- Nb2Zn (space group P4/nmm): r2SCAN meta-GGA density of states within about 0.2 eV of the Fermi energy 0.871 states/eV per atom, intraband plasma frequency ωp (isotropic average) 4.352 eV, basal-plane Drude plasma energy ħω_p 4.660 eV, c-axis unscreened plasma energy 3.658 eV, (ρλ)_avg over directions 10.73 10⁻¹⁶ Ω m², in-plane ρλ product 9.079 10⁻¹⁶ Ω m²
- Mo2Ta3Nb4 (space group P-3m1, No. 164), at the lattice parameters of Nb4W3Mo2: r2SCAN meta-GGA density of states within about 0.2 eV of the Fermi energy 0.968 states/eV per atom